Calculated properties

| Crystal | Space group | System | observed | Theory | Result |
|---|---|---|---|---|---|
| defect chalcopyrite HgGa2S4 | I-4 | - | band gap 2.84 eV (defect chalcopyrite, 298 K) | DFT (r2SCAN) | theoretical band gap Eg 2.05 eV |
| Ga₂Te₂ClBr | #1 | P1-ordered | - | HSE06+D3(BJ) | theoretical band gap Eg 1.90 eV |
| Al₃GaAs₄ | #160 | -3% (0001) biaxial strain | - | GFN1-xTB (tight binding) | V/N 21.4 A^3/atom |
| LiAg₈ | #164 | uniaxially strained by -0.75% along [0001] | - | DFT-PBEsol | electronic density of states near the Fermi level (within about 0.2 eV) 0.270 states/eV per atom; strain energy Es 0.372 meV atom⁻¹; uniaxial stress σ (positive in tension) -0.955 GPa |
| C₂₆H₁₀F₄S₄ | #14 | external pressure of 1.5 GPa | - | PET-MAD-S 1.6+D3(BJ) (machine-learned potential) | lowest Γ-point phonon frequency excluding acoustic modes (imaginary reported as negative) 22.76 1/cm |
| SrAu2 | P6/mmm | on the lattice of BaAu2 | - | DFT-PBEsol | electronic density of states near the Fermi level (within about 0.2 eV) 0.344 states/eV per atom; average Fermi velocity 7.697 10⁵ m/s; isotropic shear modulus μ (Hill approximation) 13.05 GPa; polycrystalline Young's modulus (Hill) 35.34 GPa; C11 82.16 GPa; C12 65.60 GPa |
| SnGa₂Te | #122 | - | - | PET-OMat-S (machine-learned potential) | lowest Γ-point phonon frequency excluding acoustic modes (imaginary reported as negative) 41.78 1/cm |
| LuLi₃As₂ | #164 | - | - | SevenNet-l3i5 (machine-learned potential) | formation energy -0.97 eV atom⁻¹ |